Calculated properties

r²SCAN+rVV10 predicts that single K atom on freestanding 1H-WS2 monolayer with an S divacancy formed by removing the top and bottom S atoms of one column (relaxed adsorption geometry) (remark: this method missed its lab check) has an out-of-plane distance from the centre plane of the sheet of 3.32 Å. r²SCAN-D4//ωB97X-D3(BJ) gives the gas-phase dissociative electron attachment e⁻ + FeCpEt(CO) → FeCp(CO) + C2H5⁻ (remark: not checked against measurements; a ground state's spin is unsure) a thermochemical onset at 0 K of 2.37 eV. r²SCAN+rVV10//rev-vdW-DF2 predicts that the elementary step Mo((CH3)3CN)2* → Mo((CH3)3CN)* + (CH3)3CN* on molybdenum (110) (remark: this method puts whole depositions too far uphill; a ligand is bound by another atom than usual; a bond is so stretched that an adsorbate may be little more than its pieces) has a ΔE of reaction with adsorbates at infinite separation of -0.29 eV. r²SCAN on r²SCAN+rVV10 geometries gives the reaction Si-N + HBr → Si-Br + H-N of one molecule with one Si-N bond in hydrogenated amorphous silicon carbon nitride (SiCN:H) with 39 at.% H (model composition Si36N22C28H54) (minimum from a search over such bonds) (remark: the same calculation in r2SCAN+rVV10 missed its lab check on reaction energies; the glass is a bond-switching model) an E(product) − E(empty glass) − E(free molecule) of -1.38 eV. r²SCAN+rVV10 gives cation–anion co-doped tetragonal HfO2 (P42/nmc) with V on 3.12% of cation sites and N on 1.56% of anion sites (relaxed lattice parameters and positions (zero stress), one Hf31VO63N SQS, no configurational averaging) (remark: the tetragonal cell is distorted, and is tetragonal only on average) a volume per cation site of 33.23 Å^3. HSE06-D3(BJ)//r²SCAN+rVV10 predicts that the reaction O-AlMe2* → O-Al(CH2)* + CH4 (hydrogen transfer between ligands; following O-H* + AlMe3 → O-AlMe2* + CH4; the grafted Al is bonded to one O and one OH of the surface) on SiO2(101) surface (α-cristobalite) bearing 4.9 OH/nm² as single silanols (periodic surface cell, 1.63 nm²) (remark: not checked against measurements; other bonds change too) has an energy of reaction to the separated products of -0.77 eV, a reaction energy to the adsorbed products, before desorption of -0.93 eV and an E_des of the gaseous product of 0.15 eV. HSE06 predicts that O-deficient site (V_O) with added N close to the a-Al2O3/a-InGaZnO4 interface (depth in a-InGaZnO4 = 6.4 Å, relative to interface 1) (remark: one site in one model) has a total spin magnetic moment (q = 0) of 1 μB, a nearest-neighbor distance of the N atom, to Zn, charge state 0 of 2.07 Å, an atomic charge of N in the intrinsic atomic orbital basis, charge state 0 of -0.94 e and a maximum Hirshfeld spin moment on a single atom (N), charge state 0 of 0.64 μB. r²SCAN+rVV10 gives a freestanding AlN thin film with (11-20) orientation and 12 cation layers derived from the wurtzite structure (P63mc) (nothing adsorbed on either face) (remark: this method missed its lab check) a surface relaxation of the metal-layer spacing d_1,2 compared with the bulk crystal (first layer outermost, mean of both surfaces) of -15.0 %, a surface relaxation of the metal-layer spacing d_2,3 compared with the bulk crystal (first layer outermost, mean of both surfaces) of 3.9 %, a surface relaxation of the metal-layer spacing d_3,4 compared with the bulk crystal (first layer outermost, mean of both surfaces) of -0.9 %, a surface relaxation of the metal-layer spacing d_4,5 compared with the bulk crystal (first layer outermost, mean of both surfaces) of 0.4 %, a surface relaxation of the metal-layer spacing d_5,6 compared with the bulk crystal (first layer outermost, mean of both surfaces) of -0.1 % and a surface relaxation of the metal-layer spacing d_6,7 compared with the bulk crystal (first layer outermost, mean of both surfaces) of 0.1 %. LAK on r²SCAN geometries predicts that a Ga atom (bonded to 5 O at 1.85 to 2.12 Å) in amorphous InGaZnO4 (a-InGaZnO4) (non-defective cell, melt-quench realization 3) (remark: such values missed their lab check; a learned potential made the glass) has a gallium-71 quadrupolar coupling C_Q of 16.8 MHz. r2SCAN predicts that an O atom (bonded to 2 In and 2 Zn; 3.85 Å from the defect) at an O vacancy (charge +2; the missing O was bonded to 3 In and 2 Zn; nearest metals In at 2.0 Å, In at 2.4 Å, Zn at 2.5 Å, Zn at 2.7 Å and In at 2.7 Å) in a-InZnO (In:Zn = 1:1) (remark: such values missed their lab check; a learned potential made the glass) has a ¹⁷O quadrupolar coupling constant C_Q of 3.14 MHz and an electric-field-gradient (EFG) asymmetry η of 0.28. r²SCAN+rVV10 gives a Pca2_1 HfO2 (101) slab in vacuum (8 cation layers) (slab at -1.5% equibiaxial strain, polar axis along [001], coverage of 1 OH⁻ (positive face) and 1 H⁺ (negative face) per 35 Å²) (remark: not checked against measurements) an avg. cation Bader charge, cation layer no. 1 from positive polar face of 2.59 e, an avg. cation Bader charge, cation layer no. 2 from positive polar face of 2.64 e, an avg. cation Bader charge, cation layer no. 3 from positive polar face of 2.66 e, an avg. cation Bader charge, cation layer no. 4 from positive polar face of 2.66 e, an avg. cation Bader charge, cation layer no. 5 from positive polar face of 2.66 e and an avg. cation Bader charge, cation layer no. 6 from positive polar face of 2.66 e. r²SCAN+rVV10//rev-vdW-DF2 gives SiH3Br adsorbed on the Si-terminated TaSi2(10-12) surface (remark: the same calculation in rev-vdW-DF2 missed its lab check) an energy of adsorption (negative = exothermic) of -0.35 eV and a ΔE_form with SiH4, HBr and H2 gases as the energy reference of -1.12 eV. r²SCAN+rVV10//rev-vdW-DF2 predicts that the reaction Al(EtCp)I2* → Al(EtCp)I* + I* on Al/Ir-terminated IrAl(110) (remark: this method puts whole depositions too far uphill) has a ΔE of reaction with adsorbates at infinite separation of -0.50 eV. ωB97M-V/SMD//B3LYP-D4 with no outer waters gives [Fe(NH3)2(OH)(H2O)3]²⁺ in aqueous solution (octahedrally coordinated, sextet spin state) a Fe–NH3 Wiberg bond index of 0.29, a WBI of the Fe–O(hydroxide) bond of 0.69, a lowest Fe–OH2 Wiberg bond index of 0.15 and a maximum iron–water bond order (Wiberg) of 0.19. LAK + Boltzmann transport with a constant relaxation time predicts that iridium copper boride (IrCuB) (Fdd2) (at the r2SCAN equilibrium geometry, lattice constants ordered c < a < b) (remark: the same calculation in r2SCAN missed its lab check on Hall coefficients for a constant mean free path) has an ordinary Hall coefficient for B ∥ a and ωcτ ≪ 1 at 295 K (RH < 0 for electrons) of 3.32 ×10⁻¹⁰ m³/C, an ordinary RH (B ∥ b, B → 0, 295 K) of -3.80 ×10⁻¹⁰ m³/C, a RH (ordinary, B → 0, B ∥ c, T = 295 K, negative if electron-like) of 1.13 ×10⁻¹⁰ m³/C and an orientationally averaged weak-field ordinary Hall coefficient at 295 K of 0.216 ×10⁻¹⁰ m³/C. r²SCAN+rVV10 predicts that the etch step (*Ge)(*Si)GeCl2 + HCl(g) → (*Si)GeCl3 + *GeH (HCl breaking the Ge-Ge back bond; once the site has reacted with 1 HCl) on Si0.5Ge0.5(100)-(2×1), with one Cl on each dimer atom (at the Ge that starts bonded to Cl at 2.17, Cl at 2.18, Si at 2.41 and Ge at 2.45 Å, whose 2.45 Å bond breaks, 1.22 nm² cell) (remark: includes the strain of a crowded layer; its k-points omit Γ, so the gap may be too wide; one random arrangement of the alloy) has an E_HOMO (slab, before reaction, vs. vacuum) of -6.32 eV and an E_LUMO (slab, before reaction, vs. vacuum) of -4.79 eV.